DFT results

1. a-InGaZnO4, H atom (neighbours In at 1.92 Å (which has 5 O), In at 1.97 Å (5 O); nearest O at 2.69 and 2.74 Å) at interstitial H (charge -1; as H on metal; nearest metals In at 1.9 Å, In at 2.0 Å, Zn at 3.3 Å, Zn at 3.3 Å and Ga at 3.3 Å): r²SCAN (remark: such values missed their lab check, which had only other elements; a learned potential made the glass; usually not the lowest form at this charge) electric quadrupole coupling constant C_Q of the ²H nucleus 0.052 MHz, quadrupolar asymmetry 0.23